First-principles data

PbCuScS3 (Cmcm) was studied in DFT (r2SCAN), where its density equals 5.71 g/cm³, its energy above competing phases equals -1 meV/atom and its cohesive energy equals 4.49 eV/atom.
Within DFT (r2SCAN), monoclinic Ga₃HMo₂Ti₃ (C2/m) is found to have a density of 7.18 g/cm³, an energy above competing phases of 32 meV/atom, a cohesive energy of 4.42 eV/atom and a states at Fermi level of 0.52 per eV per atom.
Within r2SCAN+rVV10, rhombohedral SbTe₂Tl (R-3m) is found to have a density of 7.22 g/cm³, an energy above competing phases of -27 meV/atom and a cohesive energy of 2.76 eV/atom. Experimentally, it has a density of 7.34 g/cm³ (X-ray density).
Li6GeBr8 (Fm-3m) was studied in r2SCAN+rVV10, where its density equals 3.79 g/cm³, its energy above competing phases equals 8 meV/atom and its cohesive energy equals 3.20 eV/atom.
Within DFT (r2SCAN), orthorhombic B₂OsRu₂Y (Cmmm) is found to have a density of 10.58 g/cm³, an energy above competing phases of 50 meV/atom, a cohesive energy of 6.67 eV/atom and a states at Fermi level of 0.55 per eV per atom.
orthorhombic PdSrZn (Pnma) was studied in DFT (r2SCAN), where its density equals 6.46 g/cm³, its energy above competing phases equals -11 meV/atom, its cohesive energy equals 3.02 eV/atom and its states at Fermi level equals 0.37 per eV per atom.
Within DFT (r2SCAN), VMoO5(OH) (P1) is found to have a density of 3.75 g/cm³ and a cohesive energy of 5.31 eV/atom.
Within r2SCAN+rVV10, cubic Ag₃Ba₄ (I-43d) is found to have a density of 5.42 g/cm³, an energy above competing phases of 39 meV/atom, a cohesive energy of 2.80 eV/atom and a states at Fermi level of 1.01 per eV per atom.
monoclinic C₂HgN₂S₂ (C2/m) was studied in r2SCAN+D4, where its density equals 3.84 g/cm³ and its energy above competing phases equals 362 meV/atom. Experimentally, it has a density of 3.73 g/cm³ (monoclinic).
Within DFT (PBEsol), monoclinic B₃Dy₃K₂O₁₀ (Cm) is found to have a density of 5.40 g/cm³.
Within DFT (r2SCAN), tetragonal LaPdSi₃ (I4mm) is found to have a density of 5.95 g/cm³, an energy above competing phases of 5 meV/atom, a cohesive energy of 5.13 eV/atom and a states at Fermi level of 0.25 per eV per atom.
Within DFT (r2SCAN), rhombohedral Be₇CuOs₂Si₂ (R3m) is found to have a density of 8.27 g/cm³, a cohesive energy of 4.91 eV/atom and a states at Fermi level of 0.241 per eV per atom.